{"compound": "In3AlO4Cl4", "space_group": "Fmm2", "method": "r2SCAN+D3(BJ)", "crystal density [g/cm^3]": 4.357, "mean nearest-neighbour (NN) spacing [Å]": 2.152, "unit cell dimension a [Å]": 6.908, "b-axis length [Å]": 7.870, "lattice parameter c [Å]": 16.19, "mean interatomic distance between indium and its 6 nearest neighbouring atoms [Å]": 2.290}
{"compound": "Li2O", "space_group": "Fm-3m", "system": "+0.5% uniaxial strain along [001]", "method": "DFT (PBEsol)", "crystal density [g/cm^3]": 2.050, "mean nearest-neighbour (NN) spacing [Å]": 1.988, "shortest center-to-vertex distance in the Li coordination polyhedron [Å]": 1.988, "largest Li–ligand distance in the first coordination shell [Å]": 1.988, "mean strain normal to the load axis [%]": -0.045, "experiment": "unstrained Li2O (fluorite, Fm-3m): density = 2.01 g/cm³ (X-ray)"}
{"compound": "Al2HgSeTe3", "space_group": "P1", "method": "hybrid DFT (HSE06)", "theoretical band-gap energy [eV]": 1.97}
{"compound": "CuPdO2", "space_group": "C2/m", "method": "DFT (PBEsol)", "electronic DOS in a window of about ±0.2 eV centered on the Fermi energy [states/eV per atom]": 0.174}
{"compound": "AlGa3B3N7", "space_group": "R3m", "method": "PET-OMAD-S (machine-learned potential)", "enthalpy of formation [eV per atom]": -0.69}
{"compound": "TiZn2Si", "space_group": "P4/mmm", "system": "+1% biaxial strain in the (001) plane", "method": "DFT (LDA)", "remark": "without LO-TO splitting", "top zone-centre optical mode [cm-1]": 335}
{"compound": "NbAg2LiSe4", "space_group": "P-42m", "method": "DFT (r2SCAN)", "average volume per atom [Å³ per atom]": 29.9}
{"compound": "WO2", "space_group": "I4/mmm", "method": "rVV10", "enthalpy of formation [eV per atom]": -1.59, "experiment": "WO2 (P21/c): formation enthalpy = -590.1 kJ/mol"}
{"compound": "TaTi3N2", "space_group": "Imm2", "method": "DFT (r2SCAN)", "enthalpy of formation [eV per atom]": -1.31}
{"compound": "SnZnCu2S2Se2", "space_group": "Fmm2", "method": "DFT (r2SCAN)", "enthalpy of formation [eV per atom]": -0.52}
{"compound": "AgHf", "space_group": "P21/m", "system": "same cell size and shape as HfPd", "method": "r2SCAN+SOC", "electronic DOS in a window of about ±0.2 eV centered on the Fermi energy [states/eV per atom]": 0.878, "average electron speed at the Fermi level [10⁵ m/s]": 2.908}
{"compound": "GaInPSb", "space_group": "P21/m", "method": "DFT (PBEsol)", "enthalpy of formation [eV per atom]": 0.00}